Simulation summary

- reaction Rh(acac)(cod)* → Rh(cyclo[CH2CH2CHCHCH2CHCHCH])(acac)* + H* on Rh(211) precovered with 7.9 NH per nm², 1.78 nm² cell, acac: acetylacetonate, cod: 1,5-cyclooctadiene: optB88-vdW//rev-vdW-DF2 (remark: the same calculation in rev-vdW-DF2 missed its lab check on clean surfaces' barriers; the surface itself rearranges) E_TS − E_IS, with the adsorbed reactant as initial state 1.40 eV
- CH2CCHC(ads) → CH2CCC(ads) + H(ads) on CoSi2(110) with mixed Co/Si termination: optB88-vdW//rev-vdW-DF2 (remark: the same calculation in rev-vdW-DF2 missed its lab check) E_TS − E_IS, with the adsorbed reactant as initial state 1.05 eV
- the reaction Ru(CH2CHCHCH2)(PhEt)* → Ru(CH2CHCHCH)(PhEt)* + H* on Ru(10-15) precovered with 5.9 CO per nm², 1.69 nm² cell, PhEt: ethylbenzene: RPBE//rev-vdW-DF2 (remark: an adsorbed state may be short-lived) E_TS − E_IS, with the adsorbed reactant as initial state 0.67 eV
- reaction Ir(MeCp)(cod)* → Ir(cyclo[CCH2CH2CHCHCH2CH2CH])(MeCp)* + H* on Ir(211), cod: 1,5-cyclooctadiene: r²SCAN+rVV10//rev-vdW-DF2 (remark: the same calculation in rev-vdW-DF2 missed its lab check; an adsorbate's ring lies on the surface, and has nearly left its metal) E_TS − E_IS, with the adsorbed reactant as initial state 0.28 eV
- the reaction MoO2(acac)2* → MoO2(acac)* + acac* on Mo(321) precovered with 16.2 B per nm², 1.67 nm² cell, acac: acetylacetonate: rev-vdW-DF2 (remark: this method missed its lab check on clean surfaces' barriers; the barrier may be too high, as the path starts above the reactants' lowest state) E_TS − E_IS, with the adsorbed reactant as initial state 1.43 eV, apparent activation barrier, referenced to the gas-phase reactant -2.74 eV
- dissociation of adsorbed C2 into 2 C adatoms on Al/Ru-terminated RuAl(110): r²SCAN+rVV10//rev-vdW-DF2 (remark: the same calculation in rev-vdW-DF2 missed its lab check; the slab's lower magnetic state isn't used) E_TS − E_IS, with the adsorbed reactant as initial state 1.13 eV
- reaction Cu(P(CH3)3)(acac)* → Cu(CH3C(O)CHC(CH2)O)(P(CH3)3)* + H* on Al-terminated θ-CuAl2(001) precovered with 1.6 acac per nm², 1.83 nm² cell, acac: acetylacetonate: RPBE//rev-vdW-DF2 (remark: the surface itself rearranges; an adsorbed state may be short-lived; it may split as it lands) E_TS − E_IS, with the adsorbed reactant as initial state 1.71 eV
- CH4* → CH3* + H* on a NiSi(111) slab (Ni/Si-terminated) with a preadsorbed CH3 coverage of 5.2 nm⁻², simulation cell of 1.16 nm² in the surface plane: rev-vdW-DF2 (remark: this method missed its lab check on clean surfaces' barriers) E_TS − E_IS, with the adsorbed reactant as initial state 1.66 eV, reverse activation barrier from the separately adsorbed products 0.72 eV, apparent activation barrier, referenced to the gas-phase reactant 1.49 eV, transition-state destabilisation relative to the clean surface, both energies referenced to the gas (positive = less stable) 0.45 eV
- scission of Zr(C2H5)I3* into ZrI3* and C2H5* on Al-terminated ZrAl3 (110) in the D0₂₃ (ZrAl3-type) structure: r²SCAN+rVV10//rev-vdW-DF2 (remark: the same calculation in rev-vdW-DF2 missed its lab check) E_TS − E_IS, with the adsorbed reactant as initial state 0.73 eV